DFT results

- Ag (Fm-3m), C migration by the interstitial mechanism: PBEsol on rescaled r2SCAN geometries (remark: the same calculation in r2SCAN missed its lab check on diffusivities) migration energy for three-dimensional diffusion excluding zero-point energy 0.90 eV, 3D diffusion barrier with r2SCAN zero-point correction 0.88 eV
- Al2Au (Fm-3m), helium interstitial migration, via a kick-out step in which He replaces a lattice Al atom: DFT-r2SCAN (remark: not checked against measurements) migration energy for three-dimensional diffusion excluding zero-point energy 2.32 eV, ZPE-corrected migration barrier for 3D diffusion 2.30 eV
- Al3Ru2 (I4/mmm), sulfur interstitial migration: PBEsol on rescaled r2SCAN geometries (remark: not checked against measurements) migration energy for three-dimensional diffusion excluding zero-point energy 2.94 eV, 3D diffusion barrier with r2SCAN zero-point correction 2.92 eV
- ZrSi2 (Cmcm), oxygen interstitial migration: r2SCAN+rVV10 on rescaled r2SCAN geometries (remark: not checked against measurements; an unconverged hop may be higher) migration energy for three-dimensional diffusion excluding zero-point energy 1.42 eV, 3D diffusion barrier with r2SCAN zero-point correction 1.40 eV
- HfN (Fm-3m), C migration by the interstitial mechanism, at rest C takes a site of N and pushes that atom out: DFT-r2SCAN (remark: not checked against measurements; reaching this path from the most stable site may cost more) migration energy for three-dimensional diffusion excluding zero-point energy 2.48 eV, ZPE-corrected migration barrier for 3D diffusion 2.46 eV
- Al (Fm-3m), P migration by the interstitial mechanism: PBEsol on rescaled r2SCAN geometries (remark: not checked against measurements; the barrier differs much at the rougher settings that chose the path) migration energy for three-dimensional diffusion excluding zero-point energy 0.16 eV, 3D diffusion barrier with r2SCAN zero-point correction 0.15 eV
- CoSi2 (Fm-3m), hydrogen interstitial migration: PBEsol on rescaled r2SCAN geometries (remark: not checked against measurements) migration energy for three-dimensional diffusion excluding zero-point energy 0.28 eV, 3D diffusion barrier with r2SCAN zero-point correction 0.24 eV
- ScAl (Pm-3m), S migration by the interstitial mechanism: PBEsol on rescaled r2SCAN geometries (remark: not checked against measurements; the whole cell distorts at a saddle, so it may depend much on the cell's size) migration energy for three-dimensional diffusion excluding zero-point energy 0.98 eV, 3D diffusion barrier with r2SCAN zero-point correction 0.96 eV